At the DFT (LDA) level, Pb5S4Se (space group C2/m) (+3% biaxial strain in the (001) plane) shows an energy relative to the unstrained cell of 15.79 meV/atom and a mean in-plane stress, positive in tension of 3.235 GPa.
At the DFT-PBEsol level, rutile stannic oxide (space group #136) (under +1.2% shear between [001] and [100]) shows an energy relative to the unstrained cell of 0.490 meV/atom and a shear stress of 1.069 GPa.